the gas-phase dissociative electron attachment e⁻ + TiF3(NH2) → TiF2(NH2) + F⁻; CCSD(T)//ωB97X-D3(BJ) (remark: not checked against measurements); thermochemical reaction threshold ΔE(0 K) 2.49 eV
SiHMe3 adsorbed on bare Pt(111), non-dissociative adsorption, θ = 0.94 nm⁻²; r2SCAN+rVV10 (remark: at best metastable, as a reacted form is lower in r2SCAN+rVV10); energy cost of deforming the surface to its adsorbed geometry 0.00 eV; ΔE_def of the adsorbate 0.02 eV; interaction energy between the deformed adsorbate and the deformed surface -0.66 eV; nonlocal dispersion component of E_ads -0.43 eV
rutile TiO2 with 1 Y for Ti and 1 interstitial H in 8 formula units, lowest arrangement found, stress-free, space group P1; DFT-PBEsol (remark: not checked against measurements); calculated E_gap 2.26 eV
otherwise clean Si0.5Ge0.5(001)-2×1, strained to the lattice of Si (−2.0%), reaction SiH2Cl* → SiH2* + Cl* (decomposition of an adsorbed fragment; the group's Cl moves to a surface Si atom that is three or more bonds from its site, and its Si atom bonds to a surface Ge atom that is two bonds from its site) at the two atoms of one dimer (Si-SiH2Cl and Si-Cl), 2.36 nm² cell; RPBE//r2SCAN+rVV10 (remark: not checked against measurements; a state with two lone dangling bonds may have a lower, spin-polarized form; one random arrangement of the alloy; the reference surface relaxed to a lower form); ΔE_rxn 0.22 eV
hydroxylated bixbyite In2O3(111) with 3.4×10¹⁴ cm⁻² bridging OH groups, reaction O-H* + ZnCl2 → O-ZnCl* + HCl (first ligand exchange), cell cross-section 1.78 nm² parallel to the surface; RPBE//r2SCAN+rVV10 (remark: r2SCAN+rVV10 missed its lab check on barriers); Ea (relative to the adsorbed state) 1.52 eV; ETS − E(separated reactants) 0.60 eV; reverse barrier from an intermediate 0.21 eV; overall energy barrier including desorption (largest rise from any state to a later one) 1.52 eV
a Si dangling bond (backed by two N and one O) near the interface of Si2N2O on Si(001), 3.5 Å into the amorphous Si2N2O from interface 1, total charge 0, reaction: Si• + HF → Si-F + H; LC-ωPBE + transition-state theory with a kT/h prefactor (remark: one path at one site in one model; the released atom ends up bonded, not free; an end point may not be fully relaxed; not checked against measurements); log10(kf/s⁻¹) with zero-point energy correction at 125 °C 2.5; log10(kf/s⁻¹) with zero-point energy correction at 400 °C 7.0; log10 of the backward rate constant in s⁻¹, including ZPE correction, at 125 °C -5.2; log10 of the backward rate constant in s⁻¹, including ZPE correction, at 400 °C 2.4
bare Cu(111), surface Cu atom (bonded to 9 Cu, and to Si of the adsorbate; 0.1 Å above the adsorbate-free surface's top heavy atom; one of 2 alike) beside the adsorbed product of the step SiMe3(NMe2) → SiMe3* + NMe2*, coverage 1.14 per nm²; r2SCAN ΔSCF on r2SCAN+rVV10 geometries (remark: its lab check passed, but had no case like this; the product may have lower forms); binding energy Eb of the copper 2p3/2 level with respect to the Fermi energy after calibration to one experimental line 932.70 eV; Cu 2p3/2 CLS relative to the substrate component -0.10 eV; initial-state contribution to the Cu 2p3/2 core-level shift relative to the substrate peak -0.14 eV; Cu 2p3/2 XPS shift due to final-state effects, measured from the substrate's own peak 0.04 eV
Ca6Cu2Sn7 in C2/m, r2SCAN structure, axes b < c < a; LAK; average carrier speed at the Fermi level 7.61 ×10⁵ m/s